Within r²SCAN+rVV10, RuAuF6 in R-3 (remark: not the ground state; doubtful: the gap is so narrow that the bands may be inverted) is found to have a hole effective mass (harmonic mean over directions) of 0.731 m_0. monoclinic CdZn₂SeTe₂ in P2 was studied in r2SCAN (remark: doubtful), where its hole effective mass (harmonic mean over directions) equals 0.337 m_0. Within r2SCAN, monoclinic ordered Ba₀.₂Ca₀.₈Te in C2/m is found to have a hole effective mass (harmonic mean over directions) of 0.369 m_0, a Voigt–Reuss–Hill shear modulus of 23.49 GPa, a Young's modulus E in the Hill approximation of 58.22 GPa, a Poisson's ratio from the Hill-averaged bulk and shear moduli of 0.239 and a speed of sound (longitudinal, polycrystalline) of 3.914 km/s. orthorhombic Al₃NP₂ in Imm2 was studied in vdW-DF2, where its hole effective mass (harmonic mean over directions) equals 0.555 m_0, its Voigt–Reuss–Hill shear modulus equals 64.07 GPa, its Young's modulus E in the Hill approximation equals 156.7 GPa, its Poisson's ratio from the Hill-averaged bulk and shear moduli equals 0.223 and its theoretical Vickers hardness (H_v, empirical model) equals 9.675 GPa. orthorhombic Zn₂SiO₄ in Pbam was studied in PBEsol, where its hole effective mass (harmonic mean over directions) equals 1.156 m_0, its Voigt–Reuss–Hill shear modulus equals 71.46 GPa, its Young's modulus E in the Hill approximation equals 189.9 GPa, its Poisson's ratio from the Hill-averaged bulk and shear moduli equals 0.329 and its speed of sound (longitudinal, polycrystalline) equals 6.951 km/s. Ba4RhAsCl2 in P2/m was studied in PBEsol, where its hole effective mass (harmonic mean over directions) equals 1.047 m_0, its Voigt–Reuss–Hill shear modulus equals 16.44 GPa, its Young's modulus E in the Hill approximation equals 41.99 GPa, its maximum phonon frequency at Γ (simulation cell) equals 156.8 cm⁻¹, its Poisson's ratio from the Hill-averaged bulk and shear moduli equals 0.277 and its speed of sound (longitudinal, polycrystalline) equals 3.280 km/s. Within TASK, monoclinic Ga₃Al₂N₄P in Cm is found to have a hole effective mass (harmonic mean over directions) of 0.386 m_0. orthorhombic Fr₂CuAgTiS₄ in C222 was studied in PBEsol, where its hole effective mass (harmonic mean over directions) equals 0.938 m_0, its Voigt–Reuss–Hill shear modulus equals 20.22 GPa, its Young's modulus E in the Hill approximation equals 50.38 GPa, its Poisson's ratio from the Hill-averaged bulk and shear moduli equals 0.246 and its speed of sound (longitudinal, polycrystalline) equals 3.264 km/s.